- monoclinic Mn$_6$O$_7$F$_5$ [C2]: r2SCAN+U energy separation to the next valence band of the same spin 0.06 eV
- cubic K$_4$HgNp$_3$O$_{12}$ [Im$\bar{3}$m]: r2SCAN+U EFG V$_{zz}$ (K) 0.45 ×10²¹ V/m², (V$_{xx}$ − V$_{yy}$)/V$_{zz}$ at the K site 0.00, magnitude of C$_Q$(K) 0.653 MHz, highest nuclear quadrupole resonance frequency of potassium 0.326 MHz, EFG V$_{zz}$ (Hg) 0.00 ×10²¹ V/m²
- monoclinic CuCo$_2$F$_9$ [C2]: r2SCAN+U a-axis hole mass m$_h$,a 6.7 mₑ, b-axis hole mass m$_h$,b 21 mₑ
- monoclinic Nb$_6$P$_2$N [C2/m]: r²SCAN average interband contribution to Im(ε) in the 800–2500 nm range 45